Crystal & Symmetry & Case & expt. & Method & Remark & Result \\
\hline
orthorhombic ordered Ge$_{0.4}$Si$_{0.6}$ & Imma & (010) in-plane biaxial strain of -2% & - & r2SCAN meta-GGA & - & a 3.830 Å; b lattice parameter 3.949 Å; length of lattice vector c 27.01 Å; density ρ 3.732 g/cc; average nearest-neighbor distance ⟨d$_{NN}$⟩ 2.352 Å; shortest Si–neighbor distance in the first coordination shell 2.328 Å \\
C7H4Br2O & P21/m & - & - & HSE06+D3 & - & a 4.085 Å; b lattice parameter 14.87 Å; length of lattice vector c 6.153 Å; density ρ 2.346 g/cc; average nearest-neighbor distance ⟨d$_{NN}$⟩ 1.259 Å; interaxial angle β in the conventional cell 91.82 ° \\
monoclinic Ag$_2$CdSiS$_2$Se$_2$ & C2 & (001) in-plane biaxial strain of -1.6% & - & HSE06 hybrid DFT & - & a 12.91 Å; b lattice parameter 5.592 Å; length of lattice vector c 5.787 Å; density ρ 5.059 g/cc; average nearest-neighbor distance ⟨d$_{NN}$⟩ 2.323 Å; shortest Cd–neighbor distance in the first coordination shell 2.589 Å \\
CTe2 & Pbcn & at 0.5 GPa & - & r2SCAN+D3(BJ) & - & a 6.400 Å; b lattice parameter 8.180 Å; length of lattice vector c 7.530 Å; density ρ 4.503 g/cc; average nearest-neighbor distance ⟨d$_{NN}$⟩ 1.904 Å; shortest C–neighbor distance in the first coordination shell 1.904 Å \\
tetragonal MgZr$_3$N$_4$ & I4/mmm & - & - & r2SCAN meta-GGA & - & a 4.530 Å; length of lattice vector c 9.104 Å; density ρ 6.294 g/cc; average nearest-neighbor distance ⟨d$_{NN}$⟩ 2.256 Å \\
hcp Cd & P63/mmc & - & a = 2.98 Å, density = 8.642 g/cm³ (hcp, 298 K, X-ray) & r2SCAN meta-GGA & doubtful: the k-mesh, or the interpolation on it, may be too coarse & a 2.982 Å; length of lattice vector c 5.693 Å; density ρ 8.515 g/cc; average nearest-neighbor distance ⟨d$_{NN}$⟩ 2.982 Å; shortest Cd–neighbor distance in the first coordination shell 2.982 Å; maximum first-shell bond length around cadmium 3.327 Å \\
C6H4FNO2 & P1 & at 2 GPa & - & r2SCAN+D3(BJ) & - & a 3.480 Å; b lattice parameter 6.402 Å; length of lattice vector c 6.281 Å; density ρ 1.908 g/cc; average nearest-neighbor distance ⟨d$_{NN}$⟩ 1.174 Å; average distance from the F site to its first coordination shell 1.330 Å \\
trigonal VPt$_2$S$_6$ & P$\bar{3}$m1 & external pressure of 2 GPa & - & rev-vdW-DF2 & - & a 3.494 Å; length of lattice vector c 14.76 Å; density ρ 6.739 g/cc; average nearest-neighbor distance ⟨d$_{NN}$⟩ 2.389 Å; shortest Pt–neighbor distance in the first coordination shell 2.378 Å; maximum first-shell bond length around platinum 2.383 Å \\